Calculated properties

* clean Si(100)-p(2×2) with buckled dimers, Si atom (bonded to H and 3 C) of intact adsorbed SiHMe3, coverage 0.85 per nm²: r2SCAN on r2SCAN+rVV10 geometries atoms-in-molecules (AIM) charge on Si in the ground state 2.73 e
* α-quartz silica, O interstitial adjacent to substitutional Sn on the Si site, charge 0: DFT (r2SCAN) atoms-in-molecules (AIM) charge of one silicon atom 3.7 Å from the defect's center 3.22 e, atoms-in-molecules (AIM) charge of one oxygen atom 3.7 Å from the defect's center -1.61 e, atoms-in-molecules (AIM) charge of one silicon atom 4.0 Å from the defect's center 3.23 e, atoms-in-molecules (AIM) charge of one oxygen atom 4.1 Å from the defect's center -1.62 e, atoms-in-molecules (AIM) charge of one oxygen atom 4.4 Å from the defect's center -1.62 e
* β-Si3N4 (0001) with surface densities of 6.0 nm⁻² for NH2 and 6.0 nm⁻² for NH, Si atom (in Cl4Si2; bonded to Cl and Si, and to 2 N of the surface) of the adsorbed product of the step N-H* + N-Si(SiCl3)Cl2* → (N)2Si(SiCl3)Cl* + HCl (earlier: Si2Cl6 binds at N-H and loses Cl as HCl; SiCl3 = trichlorosilyl), coverage 0.67 per nm²: r2SCAN on r2SCAN+rVV10 geometries (remark: the product may have lower forms) atoms-in-molecules (AIM) charge on Si in the ground state 2.24 e, Bader charge of Si with the core hole (hole charge included) 1.71 e, extra electrons in the adsorbate's Bader volumes with the core hole relative to the ground state (overestimate of charge transfer) 0.59
* bare NiSi(010), in the setting Pnma, whose b is the shortest axis, surface Si atom (bonded to 4 Ni and Si, and to O of the adsorbate; 0.1 Å above the adsorbate-free surface's top heavy atom; one of 2 alike) beside reacted acetic acid (split into C2H3O (on Ni and Si) and OH (on Si)), coverage 0.89 per nm²: r2SCAN on r2SCAN+rVV10 geometries (remark: the thin slab distorts; the surface is metastable, as it has a lower form; other products may be lower) atoms-in-molecules (AIM) charge on Si in the ground state 1.21 e, Bader charge of Si with the core hole (hole charge included) 0.52 e, range of initial-state Si 2p3/2 core-level shifts among like atoms (max − min) 0.07 eV
* clean rutile TiO2(110) surface, Si atom (in C3H9Si; bonded to 3 C, and to O of the surface) of the adsorbed product of the step SiMe3(NMe2) → SiMe3* + NMe2*, coverage 0.87 per nm²: r2SCAN on r2SCAN+rVV10 geometries (remark: the product may have lower forms) atoms-in-molecules (AIM) charge on Si in the ground state 2.89 e, Bader charge of Si with the core hole (hole charge included) 2.24 e, extra electrons in the adsorbate's Bader volumes with the core hole relative to the ground state (overestimate of charge transfer) 0.26
* pristine α-Al2O3(0001), Si atom (in Cl3Si; bonded to 3 Cl, and to O of the surface) of reacted SiCl4 (split into Cl3Si (on Al and O) and Cl (on Al)), coverage 0.73 per nm²: r2SCAN on r2SCAN+rVV10 geometries (remark: other products may be lower) atoms-in-molecules (AIM) charge on Si in the ground state 2.98 e, Bader charge of Si with the core hole (hole charge included) 2.59 e, extra electrons in the adsorbate's Bader volumes with the core hole relative to the ground state (overestimate of charge transfer) 0.29
* bare AlN(10-10) surface, Si atom (in C3H9Si; bonded to 3 C, and to N of the surface) of reacted SiMe3Cl (split into C3H9Si (on Al and N) and Cl (on Al)), coverage 1.08 per nm²: r2SCAN on r2SCAN+rVV10 geometries (remark: other products may be lower) atoms-in-molecules (AIM) charge on Si in the ground state 2.82 e, Bader charge of Si with the core hole (hole charge included) 1.97 e, extra electrons in the adsorbate's Bader volumes with the core hole relative to the ground state (overestimate of charge transfer) 0.38
* 4H-SiC in P63mc, P on C's site next to interstitial F, 4H polytype, charge 0, on the C site with 4 Si at 1.88 to 1.90 Å: DFT (r2SCAN) atoms-in-molecules (AIM) charge of one silicon atom 1.8 Å from the defect's center 2.69 e, mean Bader charge per atom for 2 Si atoms lying 2.2 Å from the defect center 2.66 e, mean Bader charge per atom for 4 C atoms lying 2.6 Å from the defect center -2.68 e, mean Bader charge per atom for 2 Si atoms lying 2.7 Å from the defect center 2.76 e, atoms-in-molecules (AIM) charge of one silicon atom 3.0 Å from the defect's center 2.71 e, atoms-in-molecules (AIM) charge of one silicon atom 3.2 Å from the defect's center 2.68 e